Simulation summary

compound; case; theory; remark; result
bare W(110); "reaction Hf(MeCp)2Me(OMe) → C14H19HfO* + H* (by C-H scission; Hf(MeCp)2Me(OMe) = methoxo(methyl)bis(methylcyclopentadienyl)hafnium) at a full inhibitor layer of pyridine (bound by pyridine → C5H4N* + ½ H2; 4.7 per nm²), less one molecule per cell,, 1.48 nm² cell"; rev-vdW-DF2//r2SCAN+rVV10; "not checked against measurements; a product has no bond to the surface, and might desorb; the reference layer relaxed to a lower form"; reaction energy with the products still adsorbed, referenced to the separated reactants 0.29 eV
bare Mo(110) slab; reaction HfCp(NMe2)3 → Hf(C5H5)(NMe2)2* + NMe2* (HfCp(NMe2)3 = (cyclopentadienyl)tris(dimethylamido)hafnium), 1.12 nm² surface unit cell; r2SCAN+rVV10; not checked against measurements; ΔE_rxn (separated reactants → adsorbed products, surface annealed) -3.79 eV
splitting of surface-bound RuO(Me-amd) into RuO and Me-amd adsorbates on the (0001) face of ruthenium; Me-amd: N,N'-dimethylacetamidinate; rev-vdW-DF2; this method puts whole depositions too far uphill; reaction energy E_rxn, non-interacting separate adsorbates 0.13 eV
otherwise clean Si0.75Ge0.25(001)-2×1, strained to the lattice of Si (−1.0%); reaction H* + H* → H2(g) (recombinative desorption) at the two atoms of one dimer (Ge-H and Ge-H), 2.36 nm² cell; r2SCAN+rVV10; "not checked against measurements; one random arrangement of the alloy; other bonds change too; the surface rearranged as it relaxed"; "ΔE_rxn (separated products) 1.27 eV; reaction energy to the adsorbed products, before desorption 1.20 eV; desorption energy of the volatile product 0.07 eV"